At the hybrid DFT (HSE06) level, Ag on Si's site next to interstitial H in diamond cubic Si [Fd-3m] (in its lowest form at each charge) (remark: the spin is unsure; it may have changed its form) shows a (0/-1) charge transition level above the VBM at +1.5% hydrostatic volume change of 0.776 eV, a defect level (0/-1) above E$_v$ with -2% biaxial strain in the (001) plane, in the energetically preferred orientation of 0.715 eV and a defect level (0/-1) above E$_v$ with +2% biaxial strain in the (001) plane, in the energetically preferred orientation of 0.572 eV.
According to hybrid DFT (HSE06), B on Si's site next to Y on Hf's site in HfSiO4 [I41/amd] (in its lowest form at each charge) (remark: the supercell may bias an open shell's anisotropy; a charge isn't stable at this strain; not checked against measurements) has a (0/-1) charge transition level above the VBM at +1.5% hydrostatic volume change of 1.618 eV, an ε(0/-1) − E$_{VBM}$ at +2% biaxial (001) strain of 1.638 eV and a CTL (0/-1) from the valence band edge at +1% strain, [100] uniaxial loading, most favourable orientation of 1.606 eV.